{"formula": "As1 Br6 Cs3", "sg": "#14", "xc": "r2SCAN+rVV10", "average Bader volume per Cs atom [Å3]": 39.9, "average Bader volume per As atom [Å3]": 15.8, "average Bader volume per Br atom [Å3]": 41.9}